Calculated properties

Q: What does vdW-DF-cx give for Ni2PtCoN [P4/mmm, tetragonal] (remark: not the ground state)?
A: The density of states within about 0.4 eV of the Fermi level is 1.432 states/eV per atom and the largest spin moment on one atom is 1.231 μB.

Task: estimate the rev-vdW-DF2 result for Cu2AuPt2 [C2/m, monoclinic].
Answer: density of states within about 0.4 eV of the Fermi level 0.705 states/eV per atom

Q: What does GGA-PBEsol give for In2AlPd9 [Immm, orthorhombic] ((001) in-plane biaxial strain of +0.8%)?
A: The density of states within about 0.4 eV of the Fermi level is 0.575 states/eV per atom, the energy relative to the unstrained cell is 1.131 meV/atom and the mean in-plane stress, positive in tension is 1.397 GPa.

Q: What does WC give for Ag2Au2PtPdY2 [C222, orthorhombic]?
A: The density of states within about 0.4 eV of the Fermi level is 0.385 states/eV per atom.

Q: What does rSCAN give for In4NP2As [Pmm2]?
A: The density of states within about 0.4 eV of the Fermi level is 0.032 states/eV per atom.

Q: What does GGA-PBEsol give for Ni4Pd [I4/m, tetragonal]?
A: The density of states within about 0.4 eV of the Fermi level is 1.476 states/eV per atom, the spin polarisation near the Fermi level is -66.65 %, the highest zone-centre vibration of the computed cell is 278.6 cm⁻¹ and the largest spin moment on one atom is 0.704 μB.

Task: estimate the HSE result for Cd3Au3Ag2 [C2/m].
Answer: density of states within about 0.4 eV of the Fermi level 0.238 states/eV per atom and highest zone-centre vibration of the computed cell 155.8 cm⁻¹

Task: estimate the HSE result for InAl2Y6Ag3 [Immm, orthorhombic] (with the lattice vectors of Mg3Y6Al2In).
Answer: density of states within about 0.4 eV of the Fermi level 0.493 states/eV per atom

Task: estimate the WC result for V5Ti [P2/m, monoclinic].
Answer: density of states within about 0.4 eV of the Fermi level 1.651 states/eV per atom

Q: What does r²SCAN+SOC give for Mg3Cd3Pt4Au2 [I4/mmm]?
A: The density of states within about 0.4 eV of the Fermi level is 0.276 states/eV per atom.

Q: What does r²SCAN+rVV10 give for 1T-tungsten disulphide?
A: The density of states within about 0.4 eV of the Fermi level is 0.399 states/eV per atom.

Task: estimate the r²SCAN-L result for Sc3SeS2 [Cmcm, orthorhombic].
Answer: density of states within about 0.4 eV of the Fermi level 0.651 states/eV per atom and energy of mixing from ScS and ScSe in the P63/mmc structure 10.21 meV/atom

Q: What does r²SCAN+rVV10 give for In3AlN2PAs [Pm, monoclinic]?
A: The density of states within about 0.4 eV of the Fermi level is 0.090 states/eV per atom.

Q: What does GAM give for AgPt2Pd2Sr [Imm2, orthorhombic]?
A: The density of states within about 0.4 eV of the Fermi level is 0.633 states/eV per atom and the highest zone-centre vibration of the computed cell is 210.0 cm⁻¹.

Task: estimate the HSE result for Cu3CoPr2B4 [C222, orthorhombic].
Answer: density of states within about 0.4 eV of the Fermi level 0.369 states/eV per atom, spin polarisation near the Fermi level 19.17 % and largest spin moment on one atom 1.984 μB

Q: What does LDA give for PbHf2 [I4/mcm, tetragonal]?
A: The density of states within about 0.4 eV of the Fermi level is 0.458 states/eV per atom.